Computed values

Rb2Na2CeSe4 (space group C2/m, No. 12) by r2SCAN+SOC -> spin splitting ΔE_VB 0.00 meV, linear-in-k valence-band spin-splitting parameter 0.00 eV Å, spin-splitting energy ΔE (CB) 0.00 meV, CB spin-splitting coefficient α 0.00 eV Å
strontium amide (space group I41/amd, No. 141) by r2SCAN+SOC -> spin splitting ΔE_VB 0.00 meV, linear-in-k valence-band spin-splitting parameter 0.00 eV Å, spin-splitting energy ΔE (CB) 0.00 meV, CB spin-splitting coefficient α 0.00 eV Å
CaSnS3 (space group R-3, No. 148) by r2SCAN+SOC -> spin splitting ΔE_VB 0.00 meV, linear-in-k valence-band spin-splitting parameter 0.00 eV Å, spin-splitting energy ΔE (CB) 0.00 meV, CB spin-splitting coefficient α 0.00 eV Å
calcium hexafluorosilicate (space group R-3, No. 148) by r2SCAN+SOC -> spin splitting ΔE_VB 0.00 meV, linear-in-k valence-band spin-splitting parameter 0.00 eV Å, spin-splitting energy ΔE (CB) 0.00 meV, CB spin-splitting coefficient α 0.00 eV Å
BaAs (space group Immm, No. 71) by r2SCAN+SOC -> spin splitting ΔE_VB 0.00 meV, linear-in-k valence-band spin-splitting parameter 0.00 eV Å, spin-splitting energy ΔE (CB) 0.00 meV, CB spin-splitting coefficient α 0.00 eV Å
Cs2Ga2Sb2O7 (space group P-3m1, No. 164) by r2SCAN+SOC -> spin splitting ΔE_VB 0.00 meV, linear-in-k valence-band spin-splitting parameter 0.00 eV Å, spin-splitting energy ΔE (CB) 0.00 meV, CB spin-splitting coefficient α 0.00 eV Å
C14H10BrN3 (space group Cc, No. 9) by r2SCAN+SOC -> spin splitting ΔE_VB 0.00 meV, spin-splitting energy ΔE (CB) 0.00 meV
LuGaO3 (space group P63cm, No. 185) by r2SCAN+SOC -> spin splitting ΔE_VB 0.00 meV, spin-splitting energy ΔE (CB) 0.00 meV
MgPTe3 (space group R-3, No. 148) by r2SCAN+SOC -> spin splitting ΔE_VB 0.00 meV, linear-in-k valence-band spin-splitting parameter 0.00 eV Å, spin-splitting energy ΔE (CB) 0.00 meV, CB spin-splitting coefficient α 0.00 eV Å
C7H4AgNO2S2 (space group P21/c, No. 14) by r2SCAN+SOC -> spin splitting ΔE_VB 0.00 meV, linear-in-k valence-band spin-splitting parameter 0.00 eV Å, spin-splitting energy ΔE (CB) 0.00 meV, CB spin-splitting coefficient α 0.00 eV Å
strontium metaniobate (space group P-31m, No. 162) by r2SCAN+SOC -> spin splitting ΔE_VB 0.00 meV, linear-in-k valence-band spin-splitting parameter 0.00 eV Å, spin-splitting energy ΔE (CB) 0.00 meV, CB spin-splitting coefficient α 0.00 eV Å
zinc metagermanate (space group C2/c, No. 15) by r2SCAN+SOC -> spin splitting ΔE_VB 0.00 meV, linear-in-k valence-band spin-splitting parameter 0.00 eV Å, spin-splitting energy ΔE (CB) 0.00 meV, CB spin-splitting coefficient α 0.00 eV Å
AgVO2(SeO3) (space group Pbcm, No. 57) by r2SCAN+SOC -> spin splitting ΔE_VB 0.00 meV, linear-in-k valence-band spin-splitting parameter 0.00 eV Å, spin-splitting energy ΔE (CB) 0.00 meV, CB spin-splitting coefficient α 0.00 eV Å
Al7Te10 (space group R32, No. 155) by r2SCAN+SOC -> spin splitting ΔE_VB 39 meV, spin-splitting energy ΔE (CB) 33 meV
LiCoC4O4 (space group P-43m, No. 215) by r2SCAN+SOC -> spin splitting ΔE_VB 0.00 meV, spin-splitting energy ΔE (CB) 4 meV
PtGaTaO6 (space group P42nm, No. 102) by r2SCAN+SOC -> spin splitting ΔE_VB 68 meV, spin-splitting energy ΔE (CB) 0.00 meV, CB spin-splitting coefficient α 0.08 eV Å